formula & system & functional & remark & result \\
\hline
Al self-diffusion in bulk Al & - & RPBE & the same calculation in r2SCAN missed its lab check & diffusion activation energy Q, including any defect formation 1.24 eV \\
ruthenium self-diffusion along the symmetric [1$\bar{2}$10] tilt grain boundary on the (10$\bar{1}$2) plane in hcp Ru & - & PBEsol & the same calculation in r2SCAN missed its lab check & total activation energy for diffusion along [1$\bar{2}$10] 3.85 eV; total activation energy for diffusion along [10$\bar{1}$$\bar{1}$] 4.38 eV \\
nitrogen diffusing along a symmetric Σ3 (112)[1$\bar{1}$0] tilt grain boundary in BCC molybdenum & - & RPBE & the same calculation in r2SCAN missed its lab check & total activation energy for diffusion along [1$\bar{1}$0] 1.49 eV; total activation energy for diffusion along [11$\bar{1}$] 1.61 eV; activation energy in the easiest direction minus the bulk value 0.80 eV; difference between grain-boundary and bulk activation energies plus segregation energy (lowest-barrier direction) -0.54 eV \\
Rh self-diffusion along the coincidence interface of Rh(111) with β-Si3N4(0001) & domain-matched at 25:3 surface unit cells, 30° twist, Si$_3$N$_4$ carrying strains of 2% and 2% & PBEsol & the same calculation in r2SCAN missed its lab check; an idealized interface & total activation energy for diffusion along [$\bar{1}$01] 2.08 eV; total activation energy for diffusion along [1$\bar{2}$1] 2.08 eV; activation energy in the easiest direction minus the bulk value -2.00 eV \\
Sb diffusion within the Σ5 symmetric tilt grain boundary with (310) boundary plane and [001] tilt axis in fcc Cu & - & r²SCAN & this method missed its lab check & total activation energy for diffusion along [001] 1.36 eV; total activation energy for diffusion along [1$\bar{3}$0] 1.46 eV \\
grain boundary diffusion of H along the Σ7 (321)[$\bar{1}$11] symmetric tilt boundary in fcc Rh & - & PBEsol & the same calculation in r2SCAN missed its lab check & total activation energy for diffusion along [$\bar{1}$11] 0.18 eV; total activation energy for diffusion along [1$\bar{4}$5] 0.30 eV; activation energy in the easiest direction minus the bulk value -0.31 eV; difference between grain-boundary and bulk activation energies plus segregation energy (lowest-barrier direction) -0.56 eV \\
bulk diffusion of Ge in fcc Au & - & r²SCAN & this method missed its lab check & diffusion activation energy Q, including any defect formation 0.65 eV \\
titanium self-diffusion along the symmetric [1$\bar{2}$10] tilt grain boundary on the (10$\bar{1}$2) plane in hcp Ti & - & r²SCAN & this method missed its lab check; the host has moments that may be an artifact & total activation energy for diffusion along [1$\bar{2}$10] 1.85 eV \\
Ir self-diffusion along the Σ3 (112)[1-10] symmetric tilt grain boundary in fcc Ir & - & RPBE & the same calculation in r2SCAN missed its lab check & total activation energy for diffusion along [1$\bar{1}$0] 2.83 eV; total activation energy for diffusion along [11$\bar{1}$] 2.46 eV; activation energy in the easiest direction minus the bulk value -1.61 eV \\
boron diffusing along a symmetric Σ3 (111)[1$\bar{1}$0] tilt grain boundary in BCC tungsten & - & r²SCAN & this method missed its lab check & total activation energy for diffusion along [1$\bar{1}$0] 2.44 eV; total activation energy for diffusion along [11$\bar{2}$] 2.44 eV; activation energy in the easiest direction minus the bulk value 0.74 eV; difference between grain-boundary and bulk activation energies plus segregation energy (lowest-barrier direction) -2.83 eV \\
O diffusion along the coincidence interface of Cu(111) with Ta-terminated WC-type TaN(0001) & domain-matched at 4:3 surface unit cells, 30° twist, TaN carrying strains of -0.6% and -0.6% & r²SCAN & this method missed its lab check; an idealized interface & total activation energy for diffusion along [$\bar{1}$01] 1.67 eV; total activation energy for diffusion along [1$\bar{2}$1] 1.67 eV; activation energy in the easiest direction minus the bulk value 1.08 eV; difference between grain-boundary and bulk activation energies plus segregation energy (lowest-barrier direction) -1.72 eV \\
Se diffusion along the Σ5 (210)[001] symmetric tilt grain boundary in fcc Ag & - & r²SCAN & this method missed its lab check; may depend on the cell's width & total activation energy for diffusion along [001] 0.57 eV; total activation energy for diffusion along [1$\bar{2}$0] 0.73 eV; activation energy in the easiest direction minus the bulk value -0.64 eV; difference between grain-boundary and bulk activation energies plus segregation energy (lowest-barrier direction) -1.11 eV \\